Calculated properties

Calculations on orthorhombic SrHfCu₈Ge₂ (Cmmm) with PET-OMAD-S (machine-learned potential) yield a softest optical mode frequency at q = 0 (negative if unstable) of 55.95 cm-1.

Calculations on hexagonal HfWAl (P6̄m2) with PET-OMat-S (machine-learned potential) yield a softest optical mode frequency at q = 0 (negative if unstable) of -90.27 cm-1.

Calculations on tetragonal Pb₂BiTaO₆ (P4/mmm) with SCAN yield a theoretical band gap of 0.00 eV.

With SevenNet-0 (machine-learned potential), we obtain for monoclinic Ag₂AsO₃F (C2/c) (-1.5% uniaxial strain parallel to [100]) a strain energy per atom of 0.266 meV atom⁻¹ and an axial stress under uniaxial loading (tensile positive) of -0.346 GPa.

Calculations on Hf2Zr2CN3 (R-3m) with WC yield a theoretical band gap of 0.00 eV.

With PBEsol, we obtain for orthorhombic LiAuCl₂ (Amm2) a theoretical density of 5.677 g cm⁻³, an average nearest-neighbour interatomic distance of 2.573 angstrom, a lattice parameter a of 3.663 angstrom, a lattice constant b of 3.600 angstrom, a c lattice constant of 12.19 angstrom and an avg. NN distance at the Li site (6 neighbors) of 2.764 angstrom.

Calculations on Ni4GeSi3 (R3) with LDA yield a ΔEf of -0.34 eV atom⁻¹.

With PET-OMat-S (machine-learned potential), we obtain for tetragonal Sn₄SeSTe₂ (P4/mmm) a ΔEf of -0.31 eV atom⁻¹.

With PBEsol+D3(BJ), we obtain for cubic Lu₂ZnS₄ (Fd3̄m) a harmonic average of the effective mass of holes over crystal directions of 0.387 mₑ, a Hill-averaged shear modulus GH of 27.51 GPa, a Young's modulus (Voigt–Reuss–Hill average) of 73.80 GPa, an elastic constant C11 of 101.9 GPa and an elastic constant C12 of 65.14 GPa.

Calculations on trigonal Y₃Sc₂InN₆ (P3m1) (biaxial ε∥ = +1%, (0001) plane) with HSE06 yield a theoretical smallest direct gap of 2.150 eV.

Calculations on hexagonal TiMoCo₆ (P6̄m2) (biaxial ε∥ = -2.4%, (0001) plane) with EAM (force field) yield a V/N of 12.0 Å3/atom.

Calculations on monoclinic In₄GaSb₅ (Cm) with PBE yield a ΔEf of -0.13 eV atom⁻¹.

Calculations on cubic mercuric fluoride with HSE06@PBE yield a theoretical band gap of 2.98 eV.

Calculations on CuPt-ordered In₂AsSb (R3m) (biaxial ε∥ = -1.6%, (112̄0) plane) with PET-OMat-S (machine-learned potential) yield a V/N of 32.4 Å3/atom.

With PBEsol, we obtain for MgZn2O3 (C2/m) a conduction-band effective mass of 0.23 mₑ.

With LDA, we obtain for trigonal Pt₂HgTe₃ (P3̄m1) (biaxial ε∥ = -3%, (0001) plane) a mean density of states in a window of roughly ±0.4 eV centred on EF of 0.229 states/eV per atom.